At the HSE level, orthorhombic Al3 In1 N4 (No. 38) shows a calculated smallest direct gap of 3.176 eV.
At the AM05 level, cubic Cu1 Ge1 Sn1 (No. 216) shows a bulk modulus of 89 GPa.
According to HSE, rhombohedral Cl6 Ga1 In2 Rb1 (No. 146) has an energy of formation of -1.23 eV per atom.
According to r²SCAN, LiTiPdIn (F-43m) has a volume of 15.9 Å³ per atom.
According to PET-OMAD-S (machine-learned potential), orthorhombic Al1 As2 Ga3 P2 (No. 42) has a volume of 21.4 Å³ per atom.
At the PBEsol on HSE06 bands + spin-orbit coupling level, orthorhombic Li1 Mg1 O3 Tl1 (No. 44) shows an electron mobility at 300 K (mean over directions) of 174.5 cm²/(V s).
At the r²SCAN level, rhombohedral C2 Ge5 Si6 Sn1 (No. 160) shows a density of states within about 0.4 eV of the Fermi level of 0.058 states/eV per atom.
According to HSE, LiAlI4 (I-4) (-0.5% biaxial strain in the (100) plane) has a calculated smallest direct gap of 4.957 eV, an energy relative to the unstrained cell of 0.058 meV/atom and a mean in-plane stress, positive in tension of -0.057 GPa.
According to HSE, orthorhombic Al1 N5 Sc2 Y2 (No. 71) has a density of 4.973 g/cm³, a mean distance to the nearest neighbour of 2.226 Å, a lattice constant a of 3.233 Å, a lattice constant b of 4.650 Å, a lattice constant c of 16.20 Å and a mean distance from the Al site to its 6 nearest neighbours of 2.243 Å.
According to GGA-PBEsol, hexagonal As1 Ca1 Pd1 (No. 187) has a resistivity from phonons at 300 K (in the basal plane) of 15.80 μΩ cm, a resistivity from phonons at 300 K (along c) of 62.79 μΩ cm, an electron-phonon coupling constant λ of 0.523 and an electrons' mean free path at 300 K of 6.590 nm.
At the rVV10 level, trigonal Mo3 S7 Sn1 Te1 (No. 156) (uniaxial strain ε = +0.5% along [1-100]) shows a volume of 20.6 Å³ per atom.
At the r²SCAN level, trigonal As1 Ga1 Sr1 (No. 156) shows a density of 4.939 g/cm³, a mean distance to the nearest neighbour of 2.800 Å, a lattice constant a of 4.178 Å, a lattice constant c of 5.165 Å and a mean distance from the As site to its 3 nearest neighbours of 2.630 Å.